We ran HISS on V_O near the interface of Al$_{2}$O$_{3}$ with cation-terminated In$_{0.5}$Ga$_{0.5}$As(001) (4.5 Å into the amorphous Al2O3 from interface 2, the lower cation-terminated (001) face of In0.5Ga0.5As against Al2O3, at a site bonded to 3 Al) (remark: one site in one model; one charge is only metastable; a lower structure may be missing; the same calculation in HSE06 missed its lab check) and found that its transition level above valence band of In0.5Ga0.5As (+2/+1) is 2.28 eV and its transition level above valence band of In0.5Ga0.5As (+2/0) is 2.31 eV.